Computed values

Compound  Space group  Theory  Remark  Result
C14H12N2O3  Cc  r2SCAN+rVV10  -  electron effective mass 2.90 m0
Pd6Zn5In  Cmmm  r2SCAN  -  partial DOS of Pd 4d states at EF per eV and Pd atom 0.14; partial DOS of Zn 3d states at EF per eV and Zn atom 0.006; partial DOS of In 5s states at EF per eV and In atom 0.062; partial DOS of In 5p states at EF per eV and In atom 0.50
GaNiIO6  P-31c, #163  r2SCAN  -  average Bader volume of Ni 9.3 Å³; average Bader volume of Ga 6.8 Å³; average Bader volume of I 8.4 Å³; average Bader volume of O 11.9 Å³
MgAs2S4  C2/m  r2SCAN+rVV10  -  atomic volume 21.6 Å³ per atom
CsNiPS4  I4/mcm  r2SCAN+rVV10 shifted to the HSE06 gap  -  refractive index extrapolated to infinite wavelength 1.95; ion-clamped dielectric constant 3.78; optical constant n at 589 nm 2.01; Δn(λ → ∞) 0.317; optical birefringence at 589 nm 0.380; V-number 18
cesium promethium thulium telluride (Cs3PmTm2Te6)  C2/m, #12  r2SCAN+rVV10 shifted to the HSE06 gap  4f levels left out  calculated onset–gap separation (E_onset − E_gap) 0.89 eV; optical absorption edge at 10 μm⁻¹ (direct transitions only) 2.89 eV; optical absorption coefficient for vertical transitions at a wavelength of 589 nm 0.00 per μm; photovoltaic efficiency limit of a 0.5 μm film from direct optical transitions 5.0 %
La3Pd3Zn8 intermetallic  Immm, #71  r2SCAN  -  first-neighbor distance r(Pd–Zn) 2.61 Å; Zn–Zn nearest-neighbor distance 2.62 Å; first-neighbor distance r(La–Zn) 3.06 Å
BaAuIn2Sn intermetallic  I4mm, #107  r2SCAN  -  Vzz(Ba) 5.92 ×10²¹ V/m²; Ba-site field-gradient asymmetry parameter 0.00; size of the Ba NMR quadrupolar coupling CQ 33.8 MHz; maximum barium nuclear quadrupole resonance (NQR) frequency 16.9 MHz; Vzz(In) 9.58 ×10²¹ V/m²; In-site field-gradient asymmetry parameter 0.58
lanthanum tin selenide (La2SnSe)  Cmcm, #63  r2SCAN+rVV10  -  number of 5p electrons per tin atom in filled states 2.7; occupied Sn 5p band centre relative to EF -2.11 eV; number of 4p electrons per selenium atom in filled states 4.5; occupied Se 4p band centre relative to EF -4.34 eV
cerium osmium phosphide (CeOsP2)  R-3m, #166  r2SCAN  -  formation enthalpy -1.04 eV per atom
TeSe3O9  Cc  r2SCAN  -  Eg (r2SCAN, no SOC) 2.68 eV
ZrZnInGa intermetallic  Pmmm, #47  r2SCAN  -  number of 4d electrons per zirconium atom in filled states 3.5; occupied Zr 4d band centre relative to EF -2.33 eV; number of 3d electrons per zinc atom in filled states 9.9; occupied Zn 3d band centre relative to EF -7.79 eV; number of 5s electrons per indium atom in filled states 1.1; occupied In 5s band centre relative to EF -6.50 eV